Simulation summary

Formula  Space group  System  Method  Remark  Result
cesium sodium telluride (CsNaTe)  P4/nmm  small electron polaron  r2SCAN+rVV10  no self-trapped carrier was found  trapping energy 0.00 eV
Sr2MgMoO6  I4/m  self-trapped hole  r²SCAN  -  trapping energy 0.55 eV; level above valence band 1.76 eV; distortion energy 1.21 eV; hopping barrier 0.31 eV
laurionite-type Pb(OH)I  -  hole self-trapping  r²SCAN  -  trapping energy 0.36 eV; level above valence band 1.34 eV; distortion energy 0.98 eV; hopping barrier 0.11 eV
Ag2CdGeTe3Se  Cm  hole self-trapping  r2SCAN+rVV10  no self-trapped carrier was found  trapping energy 0.00 eV
Ag2CdSiTe4  I-42m  self-trapped electron  r2SCAN+rVV10  no self-trapped carrier was found  trapping energy 0.00 eV
bismuth aluminum oxide (Bi3Al5O12)  Ia-3d  small electron polaron  r²SCAN  -  trapping energy 0.66 eV; level below conduction band 1.89 eV; distortion energy 1.23 eV; hopping barrier 0.14 eV
GaAl2Sb3  Cc  self-trapped hole  r2SCAN+rVV10  no self-trapped carrier was found  trapping energy 0.00 eV
calcium bismuth vanadium oxide (Ca2BiVO6)  Cmc21  hole self-trapping  r²SCAN  -  trapping energy 0.37 eV; level above valence band 0.96 eV; distortion energy 0.59 eV
NaPO3NH3  P63  small electron polaron  r²SCAN  no self-trapped carrier was found  trapping energy 0.00 eV
Ag3Cu3P2S8  P1  hole self-trapping  r²SCAN  no self-trapped carrier was found  trapping energy 0.00 eV
2H-WSe2  -  hole self-trapping  r2SCAN+rVV10  no self-trapped carrier was found  trapping energy 0.00 eV
sodium cadmium oxide (Na14Cd2O9)  P-3  hole self-trapping  r²SCAN  -  trapping energy 0.66 eV; level above valence band 1.46 eV; distortion energy 0.80 eV
Sc(TeO3)F  Pnna  small electron polaron  r²SCAN  -  trapping energy 0.76 eV; level below conduction band 3.09 eV; distortion energy 2.33 eV; hopping barrier 0.37 eV
Sr7GeN6  Pbcn  self-trapped electron  r²SCAN  no self-trapped carrier was found  trapping energy 0.00 eV
copper mercury aluminum telluride (CuHg2AlTe4)  Pmn21  hole self-trapping  r2SCAN+rVV10  no self-trapped carrier was found  trapping energy 0.00 eV
kesterite Ag2ZnGeS4  I-4  self-trapped hole  r²SCAN  no self-trapped carrier was found  trapping energy 0.00 eV
calcium tin oxide (Ca2SnO4)  Pbam  hole self-trapping  r²SCAN  -  trapping energy 0.57 eV; level above valence band 1.58 eV; distortion energy 1.01 eV; hopping barrier 0.22 eV
CaP2O6  Cc  hole self-trapping  r²SCAN  -  trapping energy 1.01 eV; level above valence band 2.70 eV; distortion energy 1.69 eV; hopping barrier 0.51 eV
YCuTeS  P21/c  small electron polaron  r²SCAN  no self-trapped carrier was found  trapping energy 0.00 eV
elpasolite Cs2NaScF6  Fm-3m  self-trapped hole  r²SCAN  -  trapping energy 1.57 eV; level above valence band 4.28 eV; distortion energy 2.71 eV
Cd4OS3  Pmn21  small electron polaron  r²SCAN  no self-trapped carrier was found  trapping energy 0.00 eV
potassium sodium sulfide (KNaS)  Pnma  small electron polaron  r²SCAN  no self-trapped carrier was found  trapping energy 0.00 eV
Zn2MoO4(TeO3)  P21  hole self-trapping  r²SCAN  -  trapping energy 0.62 eV; level above valence band 1.59 eV; distortion energy 0.97 eV; hopping barrier 0.24 eV
stannite-type CuZn2GaSe4  -  small electron polaron  r²SCAN  no self-trapped carrier was found  trapping energy 0.00 eV